ordered Na0.5Li0.5TaO3 in Fm-3m by MACE-MPA-0+D3(BJ) (machine-learned potential) => ΔE_f -2.79 eV/atom
Bi4BrO4P in C2/m by AM05 (remark: doubtful: it includes the strain energy of another functional's geometry) => ΔE_f -0.88 eV/atom
lithium zinc nitride (LiZnN) in P-43m by AM05 (remark: doubtful: it includes the strain energy of another functional's geometry) => configurational energy (F-43m ordering taken as zero) 63.47 meV atom⁻¹
ordered Sc0.5In0.5N in C2/m, biaxially strained by -2.25% in the (001) plane by PBEsol => lowest zone-centre optic mode frequency (negative when imaginary) 136.0 cm-1
CSi6Sn in R3m by PBE => ΔE_f 0.28 eV/atom
BiCuTe2 in R3m by AM05 => calculated band-gap energy 0.00 eV
ordered Sn0.5Si0.5O2 in F222, -3% (001) biaxial strain, out-of-plane dimension fixed by PBE => mean distance to the closest neighbouring atom 1.724 Å, smallest first-neighbour distance of oxygen 1.605 Å, longest O bond length in the first coordination shell 1.964 Å
Al3AsGa3P5 in P1, P = 1.5 GPa by HSE06@PBE => calculated band-gap energy 2.20 eV